Simulation summary

1. As2 Ba1 Cd2 (#194): r2SCAN+rVV10 volume 27.2 Å³ per atom
2. Au1 Ba1 (#221): r2SCAN, for the best-conducting or the mean polarisation energy of the lowest plasmon for the best-conducting or the mean polarisation 2.77 eV
3. Au1 Cl2 I1 (#12): rev-vdW-DF2 formation energy -0.31 eV per atom
4. chalcopyrite CuGaS2: a calculation of effective masses (r2SCAN on HSE06+D3's structure, without spin-orbit coupling) hole mass in the lightest direction 0.71 mₑ, hole mass in the heaviest direction 1.04 mₑ, holes' distance to the next band at their edge 0.14 eV, electrons' least distance to the next band, among the states near their edge 0.83 eV, holes' least distance to the next band, among the states near their edge 0.07 eV, distance from the electrons' edge to the other spin's 0.00 eV; vs expt.: hole mass 0.69 m_e (chalcopyrite)
5. Sc2 Se3 (#166): r2SCAN, of the electrons alone, at long wavelengths refractive index 2.719, birefringence 0.622
6. beta-KBiP2Se6: HSE06 calculated band gap 2.50 eV
7. Ca2 O7 V2 (#12): r²SCAN electronic permittivity 3.49, lowest optical vibration 119 cm⁻¹, highest vibration at Γ, with the longitudinal shift 992 cm⁻¹, polar coupling factor 1/ε∞ − 1/ε0 0.175
8. B1 Ni3 Zr1 (#221): PBE formation energy -0.34 eV per atom
9. LiZnIn (P-6m2): r²SCAN magnetic moment 0.00 μB per atom
10. Li2BaBi2S2 (R-3m): HSE06 with spin-orbit coupling band gap by HSE06 with spin-orbit coupling 0.49 eV, topological band gap by HSE06 0.49 eV
11. tetragonal TlInTe2: r2SCAN+rVV10 density 7.27 g/cm³, energy above competing phases -82 meV/atom, cohesive energy 2.98 eV/atom
12. Br6 O1 S1 W1 (#5): r2SCAN+rVV10 calculated band gap 0.58 eV
13. Ba1 S2 Sr1 (#166): r²SCAN electron effective mass 0.44 electron masses
14. CaH2 (Fm-3m): TASK calculated excess of the least direct gap over the band gap in TASK 2.47 eV
15. Bi1 Ge2 Mg3 Pt3 (#119): r²SCAN calculated band gap 0.00 eV
16. Mg4 S1 Se3 (#160): r2SCAN+rVV10 magnetic moment 0.00 μB per atom